Computed values

compound	symmetry	system	method	remark	result
TaNbSe3	P21/m	-	GGA-PBE	-	d_min(Ta–first shell) 2.533 Å; distance from tantalum to the furthest atom in its first coordination sphere 2.741 Å
ordered HfTa0.5Nb0.5C2	C2/m, #12	-	GGA-PBE	-	d_min(Ta–first shell) 2.248 Å; distance from tantalum to the furthest atom in its first coordination sphere 2.250 Å
TaW3S8	Cm	-	PBE+D3(BJ)	-	d_min(Ta–first shell) 2.437 Å; distance from tantalum to the furthest atom in its first coordination sphere 2.466 Å
Ta3VO10	Pm, #6	+1.5% (100) biaxial strain, out-of-plane dimension fixed	GGA-PBEsol	doubtful	d_min(Ta–first shell) 1.865 Å
TiTa5Ru6	P2/m, #10	-	r²SCAN	-	d_min(Ta–first shell) 2.627 Å; distance from tantalum to the furthest atom in its first coordination sphere 2.934 Å